Formula; Space group; System; expt.; Theory; Computed VBM–CBM gap [eV]
BaSnO3; C2/c; -; BaSnO3 (perovskite, Pm-3m): band gap 3.1 eV; BLYP; 2.5
Ag2BrI; P6_3mc, No. 186; isolated sheet, 2L; -; r2SCAN+D3(BJ); 1.7
Rh2Ta; I4_1/amd, No. 141; (101) surface, slab thickness = 7.6 Å; -; PBEsol; 0.0
AlIn2Sb3; Imm2, No. 44; -; -; HSE06@PBE; 0.8
lead carbodiimide; Pnma, No. 62; -; -; HSE06; 2.5
MnAlSi; I4mm; -; -; optPBE-vdW; 0.6
Al4GaP4As; Cm, No. 8; -; -; HSE06; 2.2
Ga4Al2PBi5; R3, No. 146; -; -; PBEsol; 0.0
Ca3Cu2O5; Immm; (010) surface, 3.8 Å film; -; PBEsol+DMFT; 1.8
Mo5Nb; C2/m, No. 12; (010) surface, slab thickness = 6.7 Å; -; WC; 0.0
SbSeCl; P21/m; sheet, 3 layers; -; HSE06+D3(BJ); 1.5
CdHgS2; I-42d; -; -; HISS; 1.6
Zn2AuMg; I4/mmm, No. 139; (100) surface, slab thickness = 6.0 Å; -; PBEsol; 0.0
PbMgSe2; C2/m, No. 12; (100) surface, slab thickness = 10.1 Å; -; HSE12; 0.8
WMoV2O10; P-4, No. 81; -; -; WC; 0.0
GaInSSe; Pmn2_1, No. 31; -; -; HSE06+D3(BJ); 1.7
Ca6Sn2O; P-3m1; (0001) surface, 11.3 Å film; -; HISS; 0.0
CdSrBaAs2; Cmc2_1, No. 36; (100) surface, slab thickness = 9.0 Å; -; HSE06; 1.1
AlCoHf; P-62m, No. 189; (10-10) surface, slab thickness = 5.9 Å; -; BLYP; 0.0
InAgLa4; P4/mmm, No. 123; -; -; LDA; 0.0
CoAu2CuSn4; P3m1; (11-20) surface, 6.2 Å film; -; HSE06; 0.0
TiRb3Cl6; R-3, No. 148; -; -; PBEsol+DMFT; 1.0
ZrMoO4; I41/amd; (110) surface, 8.8 Å film; -; HISS; 3.5
BaAuGe2; Cmcm; (001) surface, 11.2 Å film; -; LDA; 0.0
ScGeTaO6; P4_2nm, No. 102; (100) surface, slab thickness = 9.3 Å; -; HSEsol; 4.3
Zn6MnMg; Amm2, No. 38; (010) surface, slab thickness = 12.4 Å; -; PBEsol+DMFT; 0.0
SrBaSO; I-4m2, No. 119; -; -; HSE06; 3.1
Ti2HfC2; R-3m, No. 166; (11-20) surface, slab thickness = 6.3 Å; -; SOGGA; 0.0
MgIr2Zn6; R-3m; (11-20) surface, 10.9 Å film; -; r2SCAN; 0.0
Ir2HfSc; -; (100)-oriented slab, approx. thickness: 9 Å, orientation: {110} (parent cubic basis), substitution: Rh for outermost Ir; -; PBEsol; 0.0
InZnMg; P-6m2, No. 187; (11-20) surface, slab thickness = 11.6 Å; -; HSE06; 0.0
TlHg; Pm-3m, No. 221; -; -; PBEsol; 0.0